Simulation summary

rock salt rubidium iodide, vacancy-mediated iodine self-diffusion, 1+ charge state
functional: CCSD(T) embedded in RPA+
migration barrier for a nearest-neighbor hop of 5.23 Å: 0.66 eV

La7Mo7O30 in R-3
functional: r2SCAN+U
formation energy from the elements: -2.8 eV/atom

(100) Sc2SbSe surface in #62, outermost layer SbSe, subsurface Sc
functional: r2SCAN
surface energy σ: 1.2 J m-2

Magnéli phase V8O15
functional: r2SCAN+U
formation energy from the elements: -2.5 eV/atom
experimental value: formation enthalpy -5526.2 kJ/mol, or -2.4902 eV/atom (298 K)

ullmannite-type IrSbSe in P213, (110) surface, ending in Se over Ir2SbSe, from the bulk band edges
functional: r2SCAN
CBM depth below vacuum: 3.9 eV

Na14Mg2Te9 in #147, antisite magnesium on the sodium sublattice (Mg_Na), site 2c at 0 0 0.25, in the growth that favours it most
functional: r2SCAN+rVV10 with HSE06 band edges
remark: further charges may be stable
formation energy for E_F in the middle of the band gap: -0.27 eV

In0.244Al0.756Sb in F-43m, random alloy
functional: HSE06
bandgap calculated with spin–orbit coupling (SOC): 1.48 eV
calculated minimum vertical gap between the valence and conduction bands: 1.80 eV
calculated band gap bowing parameter: 0.29 eV

RbNaZn2P2 in #164, rubidium vacancy (V_Rb)
functional: r2SCAN with HSE06 band edges
E(-/0) - E_VBM: 0.04 eV
E_CBM - E(-/0): 1.57 eV

GeSi7 in #215, hydrogen interstitial (H_i), in the growth that favours it most
functional: r2SCAN with HSE06 band edges
formation energy for E_F in the middle of the band gap: 2.06 eV

CaSeO4 in I41/a, Ca vacancy
functional: r2SCAN with HSE06 band edges
remark: further charges may be stable
number of unpaired spins in charge state +1: 1
number of unpaired spins in charge state -1: 1
number of unpaired spins in charge state -2: 0.00

(10-11) K8Na3Tl13 surface in #166, outermost layer 2 K, subsurface Tl
functional: r2SCAN
work function Φ: 2.0 eV

zirconium triselenide in #11
functional: r2SCAN+rVV10
calculated minimum vertical gap between the valence and conduction bands: 0.90 eV